We ran B3LYP on a Se dopant on an O site (SeO) (site 1 of 2) in kotoite-type Mn3B2O6 (1 out of 24) (remark: not the ground state) and found that its calculated widest gap near the Fermi level is 3.462 eV, its calculated gap between filled and empty levels is 3.462 eV, its net spin moment of the cell is 60 μB and its largest spin moment on one atom is 4.449 μB.
When a Ba dopant on a Ra site (BaRa) in RaZnPF (#129) (12.5% Ba substitution) is calculated with HISS+SOC, the calculated widest gap near the Fermi level is 1.322 eV and the calculated gap between filled and empty levels is 1.322 eV.